DFT results

With DD-RSH-CAM, we obtain for interstitial Ar in 2H-tungsten diselenide a minimum Ar–Se interatomic distance in charge state 0 of 2.76 Å.